When AuPS₄ (P1̄, triclinic) is calculated with HSE06 with spin-orbit coupling, the valley splitting of the valence edge in HSE06 is 0.000 meV, the share of Rashba's pattern in the conduction edge's spins in HSE06 is 0.00 % and the share of Rashba's pattern in the valence edge's spins in HSE06 is 0.00 %.